an interstitial O₂ molecule in amorphous In-Ga-Zn oxide (In:Ga:Zn = 2:1:3) (at a site beside a void where it rests at charge 0 as a triplet O2 molecule, with O bonded to no metal, and O bonded to no metal) was studied in HSE (remark: a learned potential made the glass; not checked against measurements, and a related check on crystals missed; one site in one model), where its effective correlation energy U equals -0.41 eV.
gaseous Fe(PF3)3 (name: tris(trifluorophosphine)iron) was studied in ωB97M-V without VV10//ωB97X-D3(BJ), where its dipole moment equals 3.28 D.
The reaction Zn (adatom) + Ga (top layer) → Zn (top layer) + Ga (adatom) (an adatom's exchange into the top layer) on bare GaN(112̄0) (1.14 nm² cell) was studied in ωB97M-V//r²SCAN+rVV10 (remark: not checked against measurements), where its activation barrier equals 1.90 eV and its reverse barrier equals 1.69 eV.
Within r²SCAN, an O atom (bonded to 3 In; 1.74 Å from the defect) at interstitial H (charge +1; as a hydroxyl; nearest metals In at 2.6 Å, In at 2.7 Å, In at 2.7 Å, In at 2.8 Å and In at 3.0 Å) in non-crystalline In-Zn oxide of metal composition In:Zn = 5:1 (remark: not checked against measurements; a learned potential made the glass; without the cell's charged background, about 0.2 eV higher per unit of positive charge; with the core hole its sign may differ) is found to have an initial-state O 1s binding-energy shift (relative to its element's mean in the defect-free film) of 0.66 eV and an initial-state O 1s binding-energy shift (relative to the same atom without the defect) of 0.50 eV.
The etch reaction Cu(s) + HBr(g) + PMe3(g) → CuBr(PMe3)(g) + 0.5 H2(g) of bulk Cu [Fm-3m] was studied in r²SCAN+rVV10, where its overall reaction energy per atom removed equals -0.38 eV.
rock-salt AlN co-doped with 25 at.% Mg and 12.5 at.% Ta (cation basis) (stress-free, one quasi-random Al30Mg12Ta6N48 cell) was studied in r²SCAN+rVV10, where its mean Bader charge of Al equals 2.53 e, its mean Bader charge of Ta equals 2.63 e, its mean Bader charge of Mg equals 1.71 e and its mean Bader charge of N equals -2.34 e.
Within HSE, wurtzite Ga0.75Sc0.25N with In on 4.17% of the cation sites (stress-free, one quasi-random Ga34Sc12In2N48 cell) (remark: not checked against measurements) is found to have an electromechanical coupling kt² of 6.8 %.
Within r²SCAN ΔSCF on r²SCAN+rVV10 geometries, a C atom (in C12H13Ru; bonded to H and 2 C, and to Ru of the surface; one of 2 alike) of reacted (benzene)(1,3-cyclohexadiene)ruthenium (split into C12H13Ru (on Al and Ru) and H (on Ru)) on bare RuAl(110) surface (coverage 1.00 per nm²) (remark: not checked against measurements; other products may be lower) is found to have a core-level C 1s binding-energy shift (relative to C bonded to H, 2 C and Ru in gaseous Ru(C6H6)(chd), 1.42, 1.42 and 2.21 Å from its heavy neighbours, after adding the adsorbate-free surface's work function) of -1.41 eV, an initial-state part of the C 1s shift (relative to C bonded to H, 2 C and Ru in gaseous Ru(C6H6)(chd), 1.42, 1.42 and 2.21 Å from its heavy neighbours, after adding the adsorbate-free surface's work function) of 0.97 eV and a final-state (screening) part of the C 1s shift (relative to C bonded to H, 2 C and Ru in gaseous Ru(C6H6)(chd), 1.42, 1.42 and 2.21 Å from its heavy neighbours, after adding the adsorbate-free surface's work function) of -2.38 eV.
Within ωB97M-V/C-PCM//B3LYP-D4, corner-site Si–N bond hydrolysis of SiF-NH in the Si₄(NH)₆ cage (cluster representing silicon nitride, H substituents on the other corners, water as solvent, H₃PO₄ as promoter) (3 further explicit waters, etchant at 1 mol/L, associative path) (remark: this method missed its lab check; in ωB97M-V/SMD it lies below a neighboring minimum, so is no barrier from that side) is found to have a Gibbs energy of the second transition state relative to the separated reactants (H transfer, 25 °C) of 13.3 kJ/mol and a Gibbs energy of the third transition state relative to the separated reactants (H transfer, 25 °C) of -16.6 kJ/mol.
An O atom (bonded to 3 In and 1 Zn; 3.16 Å from the defect) at an O vacancy holding one H (charge +1; as H on metal; the missing O was bonded to 3 In and 1 Ga; nearest metals In at 2.2 Å, In at 2.2 Å, In at 2.3 Å, Ga at 2.4 Å and In at 3.1 Å) in a-In–Ga–Zn–O with cation ratio In:Ga:Zn = 4:1:1 was studied in r²SCAN (remark: such values missed their lab check; a learned potential made the glass), where its quadrupole coupling C_Q of ¹⁷O equals 2.78 MHz and its field-gradient asymmetry η equals 0.54.
Within RPBE//r²SCAN+rVV10, the reaction SiMe3(NMe2) → C5H14NSi* + H* (by C-H scission; SiMe3(NMe2) = (dimethylamino)trimethylsilane) on Ru(0001) with 1 ML of H in fcc hollow sites (1.01 nm² cell) (remark: r2SCAN+rVV10 missed its lab check on barriers; a structure isn't fully relaxed; the saddle may be that of another motion) is found to have an activation barrier (from the adsorbed state) of 1.47 eV and a transition-state energy (relative to the separated reactants) of 1.88 eV.
Within TASK on r²SCAN+rVV10 geometries, 2H-MoTe2 (P63/mmc) with As on 2.08% of the Te sites (5.4×10²⁰ cm⁻³) (bulk layered crystal, periodic array of neutral dopants, at the undoped r2SCAN+rVV10 lattice, no spin-orbit coupling) (remark: not checked against measurements) is found to have a spectral weight kept by the unfolded band (at the Fermi surface) of 55 %, a share of the band on As (at the Fermi surface) of 7.7 % and a share of the band on the replaced atom before doping (at the Fermi surface) of 0.6 %.